First-principles data

crystal & symmetry & case & method & lowest zone-center optical phonon frequency (negative if imaginary) [1/cm] \\
\hline
CdZn$_4$Se$_2$Te$_3$ & R3m, no. 160 & on the lattice of CdZn4S2Te3 & SevenNet-l3i5 (machine-learned potential) & 22.83 \\